DFT results

formula & space group & system & theory & remark & surface energy [J/m²] \\
\hline
Hf$_4$AuS$_8$(001) surface & F$\bar{4}$3m, cubic & t$_{film}$ = 15.6 Å & HSE06 & doubtful: it includes the strain energy of another functional's geometry & 0.38 \\
HfZrBi(110) surface & I4mm, tetragonal & t$_{film}$ = 5.3 Å & PBEsol & - & 1.07 \\
MgCdZn$_2$Te$_4$(11$\bar{2}$0) surface & R3m, rhombohedral & t$_{film}$ = 6.6 Å & HSE06 & - & 0.28 \\
Ta$_3$TiC$_4$(11$\bar{2}$0) surface & R$\bar{3}$m, rhombohedral & t$_{film}$ = 7.8 Å & HISS & doubtful: it includes the strain energy of another functional's geometry & 3.92 \\
FePtNi2 & I-4m2 & (100) surface, 7.3 Å film & r²SCAN+rVV10 & - & 2.75 \\
YNi$_4$ZnSn$_2$(11$\bar{2}$0) surface & R$\bar{3}$m, rhombohedral & t$_{film}$ = 8.4 Å & HISS & doubtful: it includes the strain energy of another functional's geometry & 1.43 \\
La$_4$RhPd(101) surface & P4/mcc, tetragonal & t$_{film}$ = 7.1 Å & HSE06 & doubtful: it includes the strain energy of another functional's geometry & 0.76 \\
Sc3FeC4 & Immm & (010) surface, 6.5 Å film & PET-OMat-S (machine-learned potential) & - & 2.17 \\
CoAl$_6$Ge$_2$(10$\bar{1}$0) surface & P$\bar{6}$2m, hexagonal & t$_{film}$ = 17.2 Å & r²SCAN+rVV10 & doubtful: it includes the strain energy of another functional's geometry & 0.94 \\
MgAgCl$_3$(11$\bar{2}$0) surface & R$\bar{3}$, rhombohedral & t$_{film}$ = 13.0 Å & PET-MAD-S 1.6 (machine-learned potential) & - & 0.25 \\
Cs$_2$HgF$_4$(001) surface & I4/mmm, tetragonal & t$_{film}$ = 14.2 Å & r²SCAN & - & 0.15 \\
TaAsTe(001) surface & Immm, orthorhombic & t$_{film}$ = 6.4 Å & BLYP & doubtful: it includes the strain energy of another functional's geometry & 0.51 \\
Nb$_2$MoGa$_2$(100) surface & P4/mbm, tetragonal & t$_{film}$ = 10.1 Å & HISS & doubtful: it includes the strain energy of another functional's geometry & 2.90 \\
CrRh$_4$(110) surface & I4/m, tetragonal & t$_{film}$ = 12.6 Å & rVV10 & doubtful: it includes the strain energy of another functional's geometry & 2.76 \\
V$_6$Mo$_2$Mn(010) surface & C2/m, monoclinic & t$_{film}$ = 6.4 Å & PBEsol & - & 3.00 \\
MnCu4S5 & I-4 & (100) surface, 16.2 Å film & BEEF-vdW & doubtful: it includes the strain energy of another functional's geometry & 0.63 \\